DFT results

DFT-r2SCAN predicts that the (11-20) face of ZrTiNi2Ge2 (R3m, No. 160) (8.1 Å thick layer) has a surface energy of 2.30 J/m².

rev-vdW-DF2 gives a neutral W interstitial in W2SSe3 (Imm2) (24-atom cell, from the pure elements) (remark: doubtful: it includes the strain energy of another functional's geometry) an E_f of 4.44 eV.

rMS-RPBEl gives an Ag-for-In substitution (Ag_In) (11-fold site) in ZrPtIn5 (P4/mmm, No. 123) (sublattice concentration 1/20) (remark: doubtful: it includes the strain energy of another functional's geometry) an energy of substitution of -0.36 eV.

HSEsol predicts that a neutral vacancy on the Cl sublattice (V_Cl) (site 1 of 3) in Cs2AgCl3 (Pnma, No. 62) (48-atom supercell) has a theoretical largest E_g near the Fermi energy of 2.769 eV, a theoretical HOMO-LUMO gap of 1.119 eV, a net spin magnetisation per cell of 1 μ_B and a maximum site-projected spin moment of 0.228 μ_B.

DFT-r2SCAN gives a Mo-for-Cr substitution (Mo_Cr) in ScCrO4 (Cmcm, No. 63) (sublattice concentration 1/6) a mean density of states in a window of roughly ±0.4 eV centred on E_F of 0.279 states/eV per atom, a DOS spin polarization near E_F of 99.99 %, a net spin magnetisation per cell of 6 μ_B and a maximum site-projected spin moment of 1.162 μ_B.

revTPSS gives PtCuAl6 (P4/mmm, No. 123) a mean density of states in a window of roughly ±0.4 eV centred on E_F of 0.356 states/eV per atom.

vdW-DF-cx gives an As-for-Se substitution (As_Se) (3-fold site) in In2ZrSe3 (P21/m, No. 11) (sublattice concentration 1/12) a theoretical HOMO-LUMO gap of 0.000 eV.

DFT (LDA) predicts that a neutral Te vacancy (site 1 of 3) in Ge6SSe2Te3 (P1) (24-atom cell, from the pure elements) (remark: doubtful: it includes the strain energy of another functional's geometry) has an E_f of 2.50 eV.